Computed values

formula, case, method, remark, result
Ge(110)-H surface, "reaction SiH2Cl2(g) + H* → SiH2Cl* + HCl(g) (exchange with a surface group; the two bonds swap partners) at a surface Ge atom, lateral cell area of 1.36 nm²", RPBE//r2SCAN+rVV10, not checked against measurements, "E_ads of the unreacted molecule (negative = bound) 0.15 eV; E_rxn (separated products vs. separated reactants) 0.85 eV; product-complex energy relative to the separated reactants (products adsorbed, not yet desorbed) 0.90 eV; energy of desorption of the gaseous product -0.05 eV"
"hydroxylated TiO2 (anatase) (001), 4.7 terminal OH/nm^2", "reaction O-H* + MoO2Cl2 → O-MoO2Cl* + HCl (first ligand exchange), lateral cell area of 1.28 nm²", r2SCAN+rVV10, not checked against measurements; a more strongly bound state lies off this path, E_ads of the unreacted molecule (negative = bound) -0.94 eV
"Si(100)-(2×1), with one H on each dimer atom", "reaction Si-H* + ZrCl4 → Si-ZrCl3* + HCl (ligand exchange on a hydrogen-ended surface), 1.18 nm² cell", r2SCAN+rVV10, not checked against measurements, "E_ads of the unreacted molecule (negative = bound) -0.47 eV; E_rxn (separated products vs. separated reactants) 1.39 eV; product-complex energy relative to the separated reactants (products adsorbed, not yet desorbed) 0.98 eV; energy of desorption of the gaseous product 0.42 eV"
bare amorphous HfO2 surface, "ligand transfer O* + TiF4 → O-TiF3* + F*, which hands F to a top Hf atom (originally bonded to 5 O), A = 1.19 nm² per surface cell", r2SCAN+rVV10, not checked against measurements; a ligand has nearly transferred in the adsorbed state; one patch of a glass that a learned potential made, "adsorption energy E_ads prior to reaction, with negative values for exothermic adsorption -3.30 eV"